Calculated properties

We ran r2SCAN on orthorhombic Ta3O7F (space group Cmmm) (remark: has imaginary modes) and found that its largest imaginary phonon frequency is -54 cm-1, its highest phonon frequency ω_max is 1002 cm-1 and its frequency of the highest longitudinal optical (LO) mode at the Γ point is 963 cm-1.